First-principles data

DFT-PBEsol run on tetragonal CuNbTiHf (P4mm) finished: (ρλ)_ab = 6.652 10⁻¹⁶ Ω m², c-axis resistivity–mean free path product = 11.46 10⁻¹⁶ Ω m²
DFT-r2SCAN run on orthorhombic Mg5S3SeTe (Imm2), at 2 GPa (remark: without LO-TO splitting) finished: highest Γ-point phonon frequency = 393 cm^-1
DFT-PBEsol run on monoclinic YAcNa2Te4 (P2/m) finished: formation enthalpy = -1.32 eV atom⁻¹
DFT-r2SCAN run on trigonal Pd2HfP2 (P-3m1) finished: formation enthalpy = -0.83 eV atom⁻¹
DD-r2SCANH run on GaPOS3 (P1), -2.4% uniaxial strain along [001] finished: computed band gap = 4.86 eV
DFT-PBEsol run on Cu2MgSiTe4 (I-4) finished: crystal density = 5.265 g/cc, mean nearest-neighbour distance = 2.572 Å, cell parameter a = 6.006 Å, lattice parameter c = 12.07 Å, mean Cu-site bond distance (CN = 4) = 2.558 Å
r2SCAN+SOC run on LaPt2Al (R-3m) finished: formation enthalpy = -1.17 eV atom⁻¹
DFT-r2SCAN run on CaAl2C2 (P-3m1) finished: lowest Γ-point phonon frequency excluding acoustic modes (imaginary reported as negative) = 201.7 cm^-1, direction-averaged lattice contribution to the thermal conductivity at 300 K = 29.49 W/m-K, basal-plane (⊥ c) lattice thermal conductivity at T = 300 K = 34.51 W/m-K, phonon thermal conductivity along the c-axis at 300 K = 19.45 W/m-K, direction-averaged lattice contribution to the thermal conductivity at 300 K with every element isotopically pure = 30.40 W/m-K